Formula & Functional & Remark & Activation barrier from the adsorbed reactant [eV] \\
\hline
decomposition of adsorbed CCHCHC(CC)CC to adsorbed CCHCHCCC and adsorbed C2 on the Ru(10$\bar{1}$1) surface & rev-vdW-DF2 & this method missed its lab check; the barrier may be far too high, as the path may not begin at the reactant's lowest pose & 1.11 \\
surface reaction CH$_3$C_ads → CH$_3$_ads + C$_{ads}$ over Mo(321) & RPBE//rev-vdW-DF2 & - & 1.03 \\
CH$_3$N(CH$_2$)CH$_3$(a) → CH$_3$N(CH)CH$_3$(a) + H(a) on the Ir(111) facet & r2SCAN+rVV10//rev-vdW-DF2 & the same calculation in rev-vdW-DF2 missed its lab check & 0.35 \\
surface reaction CCCCC_ads → CCCC_ads + C$_{ads}$ over Rh(111) & rev-vdW-DF2 & this method missed its lab check & 1.13 \\
the reaction SiI2N(CH3)2* → SiIN(CH3)2* + I* on Si-terminated hexagonal MoSi2(10-11) & RPBE//rev-vdW-DF2 & - & 0.03 \\